Sr₂CaS₃ in Immm, No. 71
functional: r2SCAN+rVV10
B0: 57 GPa

melilite-type Ba₂MnGe₂O₇
functional: r2SCAN+U
B0: 78 GPa